## InHfS4Cl (space group Pmmn)
r2SCAN+rVV10 results
magnetic moment: 0.00 μB/atom

## Hf2SnN3 (space group R-3m)
r2SCAN+rVV10 results
magnetic moment: 0.00 μB/atom

## Lu3GaZr2F20 (space group C2/c)
r²SCAN results
magnetic moment: 0.00 μB/atom

## CsAuSi (space group Immm)
r²SCAN results
magnetic moment: 0.00 μB/atom